Computed values

1. α-cristobalite SiO2(101) with 4.9 single silanols per nm², band of the Si-C stretch of CH2 bonded to C and Si (mixed with the symmetric Si-O stretch of O bonded to two Si; skeletal bend at Si bonded to C, two Cl and O; one mode per cell) at the reacting site after the step O-H* + Si(nPr)Cl3 → O-Si(nPr)Cl2* + HCl, 1.6 nm² cell: rev-vdW-DF2 (remark: not checked against measurements; the product may have lower forms) IR intensity per cell with the field normal to the surface 0.0 km/mol